Computed values

crystal  system  functional  remark  core-level W 4f7/2 binding energy (from the Fermi level, calibrated to one measured line) [eV]  core-level W 4f7/2 binding-energy shift (relative to the substrate's own line) [eV]  initial-state part of the W 4f7/2 shift (relative to the substrate's own line) [eV]  final-state (screening) part of the W 4f7/2 shift (relative to the substrate's own line) [eV]
bare W(110)  surface W atom (bonded to H and 10 W; level with the adsorbate-free surface's top heavy atom; one of 2 alike) beside reacted trisilylamine (split into H8NSi3 (on W) and H (on W)), coverage 0.88 per nm²  r2SCAN ΔSCF on r2SCAN+rVV10 geometries  its lab check passed, but had no case like this; other products may be lower  31.21  -0.18  -0.03  -0.15